{"formula": "monoclinic Mg-In-Ga compound Mg6InGa5", "sg": "C2/m, no. 12", "case": "neutral Ga_i center, 24-site supercell", "xc": "DFT-r2SCAN", "near-Fermi-level density of states (DOS, window half-width ≈ 0.4 eV) [states/eV per atom]": 0.334}